{"formula": "Ni6InPdSn3Sb", "sg": "Pmm2", "xc": "DFT-r2SCAN", "electronic DOS in a window of about ±0.4 eV centered on the Fermi energy [states/eV per atom]": 0.552, "Hill-averaged shear modulus GH [GPa]": 37.60, "VRH Young's modulus [GPa]": 103.0, "ΔH_mix relative to Ni6In2Sn3Sb (Pmm2) and Ni6Pd2Sn3Sb (Pmm2) [meV/atom]": -12.11, "VRH Poisson's ratio": 0.369, "longitudinal wave speed cL in a polycrystal [km/s]": 4.540}
{"formula": "TaWCr2", "sg": "Fm-3m", "xc": "MGGAC", "electronic DOS in a window of about ±0.2 eV centered on the Fermi energy [states/eV per atom]": 0.594, "Fermi velocity averaged over the Fermi surface [10⁵ m/s]": 5.049}